Computed values

formula  space group  functional  computed smallest valence-to-conduction band gap at the same k-point [eV]
SiSn  P3m1  HSE06@PBE  1.050